{"formula": "L12 Fe3Pt", "case": "tin on the iron site (Sn_Fe), 1 in 24", "xc": "PET-OMat-S (machine-learned potential)", "substitutional energy [eV]": 0.02}
{"formula": "mitrofanovite Pt3Te4", "case": "cadmium on the platinum site (Cd_Pt) (next to 3 Pt and 3 Te), 1 in 12", "xc": "MACE-MPA-0 (machine-learned potential)", "substitutional energy [eV]": 1.20}
{"formula": "Hf2CuAs4", "sg": "P-4m2, #115", "case": "nickel on the copper site (Ni_Cu), 1 in 4", "xc": "SevenNet-0 (machine-learned potential)", "substitutional energy [eV]": -0.57}
{"formula": "akimotoite (MgSiO3)", "sg": "R-3, #148", "case": "yttrium on the magnesium site (Y_Mg), 1 in 8", "xc": "HSE06", "remark": "doubtful: it includes the strain energy of another functional's geometry", "substitutional energy [eV]": 3.52}
{"formula": "Cu2ZnSiS4", "sg": "Pmn21", "case": "Re substituting for Si, 1 in 4", "xc": "PBEsol", "substitutional energy [eV]": 2.93}
{"formula": "bcc Fe", "case": "substitutional germanium (Ge_Fe), 1 in 32", "xc": "PBEsol", "substitutional energy [eV]": -0.62}
{"formula": "ScO2", "sg": "C2/m, #12", "case": "phosphorus on the oxygen site (P_O) (next to 4 Sc), 1 in 16", "xc": "HSE06", "substitutional energy [eV]": 4.94}
{"formula": "Mg3La4", "sg": "Cmmm, #65", "case": "cadmium on the magnesium site (Cd_Mg), 1 in 12", "xc": "LDA", "remark": "doubtful: it includes the strain energy of another functional's geometry", "substitutional energy [eV]": -0.50}
{"formula": "Hf2Te3", "sg": "R-3", "case": "Br substituting for Te, 1 in 18", "xc": "PBEsol", "substitutional energy [eV]": 0.07}
{"formula": "hexagonal GaS", "case": "antimony on the sulfur site (Sb_S), 1 in 16", "xc": "HSE06+D3(BJ)", "remark": "doubtful: it includes the strain energy of another functional's geometry", "substitutional energy [eV]": 3.28}
{"formula": "Ni5Si3", "sg": "P63/mcm", "case": "Al substituting for Ni (8-fold site), 1 in 20", "xc": "r²SCAN", "substitutional energy [eV]": 1.38}
{"formula": "CuInTe2", "sg": "I-42d", "case": "Ga substituting for In, 1 in 8", "xc": "r²SCAN", "substitutional energy [eV]": 0.16}
{"formula": "YB4", "sg": "P4/mbm, #127", "case": "tellurium on the boron site (Te_B) (site 2 of 3), 1 in 32", "xc": "PET-OMAD-S (machine-learned potential)", "substitutional energy [eV]": 4.81}
{"formula": "Ta2VMoC2", "sg": "P3m1, #156", "case": "manganese on the vanadium site (Mn_V), 1 in 4", "xc": "BLYP", "remark": "doubtful: it includes the strain energy of another functional's geometry", "substitutional energy [eV]": 1.03}
{"formula": "V2Pt3", "sg": "I4/mmm, #139", "case": "iridium on the platinum site (Ir_Pt) (next to 8 Pt and 4 V), 1 in 15", "xc": "r²SCAN", "substitutional energy [eV]": 0.25}
{"formula": "La3Cu2Zn7", "sg": "C2/m, #12", "case": "gold on the copper site (Au_Cu), 1 in 6", "xc": "SCAN+rVV10", "remark": "doubtful: it includes the strain energy of another functional's geometry", "substitutional energy [eV]": -0.92}
{"formula": "Hf4S7Te", "sg": "Pm", "case": "Sb substituting for Te, 1 in 4", "xc": "r2SCAN+D3(BJ)", "substitutional energy [eV]": 1.64}
{"formula": "NaMgSb", "sg": "P4/nmm, #129", "case": "tin on the antimony site (Sn_Sb), 1 in 16", "xc": "N12", "substitutional energy [eV]": 1.09}
{"formula": "D019 Ti3In", "case": "platinum on the indium site (Pt_In), 1 in 6", "xc": "r²SCAN", "substitutional energy [eV]": -0.70}
{"formula": "ZnMoO4", "sg": "P2/c", "case": "Ag substituting for Zn, 1 in 4", "xc": "AM05", "remark": "doubtful: it includes the strain energy of another functional's geometry", "substitutional energy [eV]": 3.36}
{"formula": "Ti3Pt2Si3", "sg": "Cmcm, #63", "case": "tantalum on the titanium site (Ta_Ti) (15-fold site), 1 in 18", "xc": "r2SCAN-L", "remark": "doubtful: it includes the strain energy of another functional's geometry", "substitutional energy [eV]": 0.57}
{"formula": "Rb5NaO2Te", "sg": "P4/mmm, #123", "case": "arsenic on the tellurium site (As_Te), 1 in 4", "xc": "MS0", "remark": "doubtful: it includes the strain energy of another functional's geometry", "substitutional energy [eV]": 2.77}
{"formula": "HfCoAl", "sg": "P31m, #157", "case": "gallium on the cobalt site (Ga_Co) (9-fold site), 1 in 9", "xc": "PBEsol", "substitutional energy [eV]": -0.04}
{"formula": "Ti2VAu", "sg": "P4/mmm, #123", "case": "platinum on the gold site (Pt_Au), 1 in 8", "xc": "r2SCAN+rVV10", "substitutional energy [eV]": -1.15}